Simulation summary

We ran r2SCAN+rVV10 on rescaled PBEsol geometries on the (320) surface plane of Rh (rhodium) [#225] (stepped surface with (110) terraces, unreconstructed) (remark: not checked against measurements; run without spin, though a magnetic state lies lower) and found that its γ_surf is 3.1 J/m².